First-principles data

Within optB88-vdW//rev-vdW-DF2, CoI<sub>2</sub>/CoSi<sub>2</sub>(110) with mixed Co/Si termination (remark: the same calculation in rev-vdW-DF2 missed its lab check) is found to have an adsorption energy (negative if bound) of -3.84 eV and a formation energy (against Co(s), HI(g) and H2(g)) of -2.97 eV.